| crystal | symmetry | theory | result |
|---|---|---|---|
| MgMn₅O₉F | P1 | r2SCAN+U | elastic constant (C45) 1.7 GPa; elastic constant (C46) -0.4 GPa; elastic constant (C56) 19.8 GPa |
| SrAu2Al5 | Immm | r2SCAN | elastic constant (C44) 50.3 GPa; elastic constant (C55) 47.0 GPa; elastic constant (C66) 55.3 GPa |
| CaLaAgTe₃ | P2₁/m | r2SCAN+rVV10 | elastic constant (C11) 54.1 GPa; elastic constant (C12) 27.7 GPa; elastic constant (C13) 30.0 GPa; elastic constant (C22) 90.3 GPa; elastic constant (C23) 28.6 GPa; elastic constant (C33) 69.6 GPa |
| CsCl-type TbTl | - | r2SCAN | elastic constant (C11) 71.6 GPa; elastic constant (C12) 55.7 GPa; elastic constant (C44) 35.5 GPa |
| CaPtSn | Pnma | r2SCAN | elastic constant (C11) 120 GPa; elastic constant (C12) 46.7 GPa; elastic constant (C13) 64.6 GPa; elastic constant (C22) 152 GPa; elastic constant (C23) 87.6 GPa; elastic constant (C33) 143 GPa |
| CrN2 | P63/mmc | r2SCAN | elastic constant (C11) 550 GPa; elastic constant (C12) 174 GPa; elastic constant (C13) 150 GPa; elastic constant (C33) 1225 GPa; elastic constant (C44) 254 GPa |
| PdSnSe₄ | P2/m | r2SCAN+rVV10 | elastic constant (C46) -6.6 GPa |
| lithium monophosphide (LiP) | P2₁/c | r2SCAN | elastic constant (C46) -2.0 GPa |
| MnFe2Ge2 | Pmma | r2SCAN | elastic constant (C44) 63.0 GPa; elastic constant (C55) 58.5 GPa; elastic constant (C66) 75.4 GPa |
| SrPdAu4In | I-4m2 | r2SCAN | elastic constant (C11) 131 GPa; elastic constant (C12) 95.9 GPa; elastic constant (C13) 72.9 GPa; elastic constant (C33) 187 GPa; elastic constant (C44) 21.5 GPa; elastic constant (C66) 32.4 GPa |
| YFeAl₁₁ | C2/m | r2SCAN | elastic constant (C44) 54.1 GPa; elastic constant (C55) 51.9 GPa; elastic constant (C66) 48.4 GPa; elastic constant (C15) -0.4 GPa; elastic constant (C25) -9.3 GPa; elastic constant (C35) 5.2 GPa |
| Yb₅Cu₂Cd | I4/mcm | r2SCAN | elastic constant (C11) 59.4 GPa; elastic constant (C12) 32.7 GPa; elastic constant (C13) 28.8 GPa; elastic constant (C33) 50.6 GPa; elastic constant (C44) 22.7 GPa; elastic constant (C66) 21.0 GPa |
| C₁₆H₃₀N₄O₂S₂ | P-1 | r2SCAN+rVV10 | elastic constant (C11) 28.9 GPa; elastic constant (C12) 12.2 GPa; elastic constant (C13) 9.1 GPa; elastic constant (C22) 23.9 GPa; elastic constant (C23) 6.4 GPa; elastic constant (C33) 19.9 GPa |
| BaCa2MgTe4 | Cmcm | r2SCAN+rVV10 | elastic constant (C11) 71.1 GPa; elastic constant (C12) 27.4 GPa; elastic constant (C13) 20.4 GPa; elastic constant (C22) 57.8 GPa; elastic constant (C23) 21.8 GPa; elastic constant (C33) 55.8 GPa |
| BaZrTe3 | Pnma | r2SCAN+rVV10 | elastic constant (C11) 45.8 GPa; elastic constant (C12) 26.9 GPa; elastic constant (C13) 32.1 GPa; elastic constant (C22) 73.0 GPa; elastic constant (C23) 23.3 GPa; elastic constant (C33) 67.6 GPa |
| CuZn₂SeO₆ | C2/c | r2SCAN | elastic constant (C46) 7.1 GPa |